{"compound": "adsorbate-free Pt (111) facet", "system": "surface Pt atom (bonded to 9 Pt, and to C of the adsorbate; 0.1 Å above the adsorbate-free surface's top heavy atom; one of 2 alike) beside the adsorbed product of the step Ni(CO)4 → Ni(CO)3* + CO*, at a coverage of 0.94/nm²", "method": "r²SCAN ΔSCF on r²SCAN+rVV10 geometries", "remark": "its lab check passed, but had no case like this; the program warned about the relaxation's electronic state; the product may have lower forms", "Pt 4f7/2 core-level binding energy (CLBE, Fermi-level reference, aligned to one measured peak) [eV]": 71.23, "binding energy offset of the platinum 4f7/2 photoemission peak from the substrate's own peak [eV]": 0.17, "initial-state Pt 4f7/2 chemical shift referenced to the substrate signal [eV]": -0.17, "ΔBE_final(Pt 4f7/2) vs. substrate peak [eV]": 0.34}